Simulation summary

| Formula | Symmetry | System | Method | Remark | Result |
|---|---|---|---|---|---|
| amorphous SiOCN containing 11 atomic percent hydrogen (modeled as Si₄₀O₄₀N₁₈C₁₀H₁₄) | - | reaction Si-C + HF → Si-F + H-C of one molecule with one Si-C bond, at one 1.88 Å bond picked as typical, with the attacked Si bonded to 2 O, 1 N and 1 C, and the leaving C to 2 H and 2 Si at angles of 106°, 106° and 129° to the bond | rev-vdW-DF2 on r2SCAN+rVV10 geometries | the same calculation in r2SCAN+rVV10 missed its lab check on reaction energies; the glass is a bond-switching model | overall reaction energy from the free gas molecule and guest-free glass to the product (negative if downhill) -0.14 eV |
| underdense amorphous InGaZnO₄ of density 5.53 g/cm³ | - | O atom (bonded to 2 In, 1 Ga and 1 Zn; 3.53 Å from the defect) at interstitial H (charge -1; as H on metal; nearest metals Zn at 1.6 Å, Zn at 1.7 Å, In at 3.2 Å, In at 3.4 Å and Zn at 3.4 Å) | DFT-r2SCAN | not checked against measurements; a learned potential made the glass; usually not the lowest form at this charge; without the cell's charged background, about 0.2 eV higher per unit of positive charge; with the core hole its sign may differ | O 1s XPS binding energy shift (initial-state approximation) referenced to the mean of all O sites in the defect-free film 0.16 eV; initial-state contribution to the O 1s binding energy shift, referenced to the same atom with no defect present -0.02 eV |
| gas-phase reaction NH3 + cyclo[CH2SiH2CH2SiH2] → CH3SiH2CH2SiH2NH2 | - | second reactant: a molecular model of a carbosilane ring of two Si; surface modeled: a low-k organosilicate | transition-state theory with Eckart tunneling on PW6B95-D3(BJ)//ωB97X-D3(BJ) | not checked against measurements | log10(k∞/cm³ molecule⁻¹ s⁻¹) at 100 °C -32.1; log10(k∞/cm³ molecule⁻¹ s⁻¹) at 200 °C -28.1; log10(k∞/cm³ molecule⁻¹ s⁻¹) at 300 °C -25.4; log10(k∞/cm³ molecule⁻¹ s⁻¹) at 400 °C -23.5 |
| TaCl* → Ta* + Cl* on Si-terminated TaSi₂(101̄2) | - | - | optB88-vdW//rev-vdW-DF2 | this method puts whole depositions too far uphill | reaction energy with each species adsorbed separately 1.29 eV |
| pristine Cu(111) | - | reaction Ru(EtCp)2 → C14H17Ru* + H* (by C-H scission; Ru(EtCp)2 = bis(ethylcyclopentadienyl)ruthenium) at a full inhibitor layer of diethyl sulfide (bound by Et2S → C4H9S* + ½ H2; 2.7 per nm²), 1.48 nm² cell | r2SCAN+rVV10 | not checked against measurements; the inhibitors move aside, over an unknown barrier | ΔE, separated reactants → adsorbed products 0.32 eV |
| molybdenite (molybdenum disulfide) | P6₃/mmc | N-vacancy pair (NS–VS), 2H polytype, at the measured lattice, charge +1 | DFT-r2SCAN | such values missed their lab check, which had only other elements | initial-state Mo 3d BE shift vs. the perfect crystal (avg. of 3 atoms, 1.9 Å from defect center) 0.63 eV; initial-state S 2p BE shift vs. the perfect crystal (avg. of 6 atoms, 3.3 Å from defect center) 0.47 eV; initial-state S 2p BE shift vs. the perfect crystal (avg. of 6 atoms, 3.7 Å from defect center) 0.50 eV |
| Mo(110) (clean) vs. a-SiO₂ (4.1 OH nm⁻²) | - | initial uptake of bis(tert-butylimido)bis(dimethylamido)molybdenum after the inhibitor bis(dimethylamino)dimethylsilane (100 Pa; a full layer wherever it stays), precursor at 10 Pa | transition-state theory on rev-vdW-DF2//r2SCAN+rVV10 (no better than guessing on published processes) | this method missed its lab check on sticking probabilities; first steps on ideal surfaces, not a film's selectivity; one patch of a glass that a learned potential made; the slab has a lower form; this approach missed its lab check on selectivity; uptake on Mo(110) is rough; uptake on SiO2 is rough | log10[uptake rate on Mo(110) / uptake rate on SiO₂] at 150 °C -27.3; log10[uptake rate on Mo(110) / uptake rate on SiO₂] at 250 °C -21.7 |
| Cu impurity at the Σ7 (321)[1̄11] symmetric tilt grain boundary of face-centered cubic Rh | - | one solute atom per 0.81 nm² | RPBE | the same calculation in r2SCAN missed its lab check | ΔE_seg for the most stable segregation site, bulk Rh substitutional reference (negative = attractive) -0.18 eV |
| bare Ru(0001) | - | reaction TiCl4 → TiCl3* + Cl* at a full inhibitor layer of bis(dimethylamino)dimethylsilane (bound by SiMe2(NMe2)2 → SiC6H17N2* + ½ H2; 1.9 per nm²), less one molecule per cell,, 1.57 nm² cell, gas at 10 Pa | transition-state theory on optB88-vdW//r2SCAN+rVV10 | not checked against measurements; with estimated vibrations | activation energy for reaction out of the adsorbed state from the Arrhenius equation at 250 °C 0.20 eV; log10(k/s⁻¹) from the adsorbed state at 250 °C 11.2; lg(k_rev/s⁻¹), T = 250 °C 10.1; log10(r_fwd / s⁻¹) per site at 250 °C, reverse reaction neglected 4.2 |
| elementary step CH₃CCH* + * → CH₂CCH* + H* on RuAl(100) with Al termination | - | - | harmonic transition-state theory on RPBE//rev-vdW-DF2 | the program warned about an electronic state | decadic logarithm of the forward rate coefficient in s⁻¹ at 200 °C -4.7; decadic logarithm of the forward rate coefficient in s⁻¹ at 300 °C -1.6; decadic logarithm of the forward rate coefficient in s⁻¹ at 400 °C 0.5 |
| hydrogen interstitial close to the amorphous Al₂O₃/amorphous InGa₃Zn₂O₈ interface | - | 1.9 Å into the amorphous Al2O3 from interface 1, bonded to 1 O at charge +1, bonded to 1 Ga at charge -1 | DFT-HSE06 | one site in one model; one charge is only metastable; the H stays a proton, with its electrons on the stack's own atoms; its depth differs with its charge; this method missed its lab check; includes rebonding | Franck–Condon (vertical) transition level from charge -1 to 0, above Ev of a-InGa₃Zn₂O₈ 0.32 eV; E_relax after vertical transition (-1 → 0) 2.83 eV; ΔQ = (Σ mi ΔR_i²)^½ between charge states 0 and -1 5.9 amu^½ Å |
| amorphous mixed oxide of indium, gallium and zinc in the atomic proportions 5:1:3 | - | O atom (bonded to 2 In, 1 Ga and 1 Zn; 3.37 Å from the defect) at interstitial H (charge -1; as H on metal; nearest metals In at 2.0 Å, In at 2.1 Å, In at 2.3 Å, Zn at 2.8 Å and Ga at 3.4 Å) | DFT-r2SCAN | not checked against measurements; a learned potential made the glass; usually not the lowest form at this charge; without the cell's charged background, about 0.2 eV higher per unit of positive charge; with the core hole its sign may differ | O 1s XPS binding energy shift (initial-state approximation) referenced to the mean of all O sites in the defect-free film -0.12 eV; initial-state contribution to the O 1s binding energy shift, referenced to the same atom with no defect present -0.16 eV |
| a free-standing (010) film of 3 cation layers cut from polar orthorhombic (Pca21) HfO2 | - | polar axis c, bare | r2SCAN on r2SCAN+rVV10 geometries | not checked against measurements; it may have no barrier to the lower form; only metastable | surface energy per unit area (mean of both faces) 2.4 J/m^2; relative energy ΔE referenced to monoclinic P21/c bulk 1383.0 meV per cation; magnitude of the vacuum-level step across the film 0.23 eV |
| the reaction Ti(CH3CH(CH3)O)* + H* → Ti* + CH3CH(CH3)OH* on Si-terminated C49-TiSi2(021) (axes a < c < b) | - | - | r2SCAN+rVV10//rev-vdW-DF2 | this method puts whole depositions too far uphill | reaction energy with each species adsorbed separately 2.00 eV |
| MoCl₅ adsorbed on I-precovered (5.2 nm⁻²) Si-terminated Mo₃Si(110) | - | 1.35 nm² cell | RPBE//rev-vdW-DF2 | the same calculation in rev-vdW-DF2 missed its lab check on clean surfaces; an adsorbed state may be short-lived | adsorption energy E_ads (negative = bound) -0.02 eV |
| gas-phase dissociative ionization e⁻ + ZnEt(NMe2) → ZnEt⁺ + NMe2 + 2 e⁻ | - | - | CCSD(T)//ωB97X-D3(BJ) | not checked against measurements | thermochemical threshold Eth(0 K) 10.09 eV |